First-principles data

Calculations on the (001) surface of Ru5Pt4 (space group I4/mmm) (3.8 Å film) with HSE06 (remark: doubtful: it includes the strain energy of another functional's geometry) yield a surface formation energy of 2.7 J/m^2. Calculations on the (11-20) surface of NaIBr2 (space group P63/mmc) (4.6 Å film) with LDA (remark: doubtful: it includes the strain energy of another functional's geometry) yield a surface formation energy of 0.2 J/m^2. Calculations on the (010) face of Cd2HgS2Se (space group Imm2) (6.3-Å-thick slab) with HSE06 yield a surface formation energy of 0.3 J/m^2. With r²SCAN, we obtain for the (100) face of Rb2MgClBr3 (space group Immm) (10.0-Å-thick slab) a surface formation energy of 0.2 J/m^2.